First-principles data

Formula & Space group & Method & ⟨ρλ⟩ (orientational average) [10⁻¹⁶ Ω m²] & ρλ figure of merit for basal-plane transport [10⁻¹⁶ Ω m²] & ρλ along the c-axis [10⁻¹⁶ Ω m²] & Poisson's ratio (Hill) & Longitudinal sound speed in the polycrystalline material [km s⁻¹] & Polycrystalline transverse sound velocity [km s⁻¹] \\
\hline
NiCuAl2 & P4/mmm & r²SCAN & 11.06 & 10.19 & 13.32 & 0.291 & 6.566 & 3.563 \\